Computed values

compound  space group  functional  result
Hf2C  Fd-3m  r2SCAN  volume per atom 16 A^3/atom
ordered Ba0.5Sr0.5HfO3  P4/mmm  r2SCAN  net magnetization 0.0 μB/atom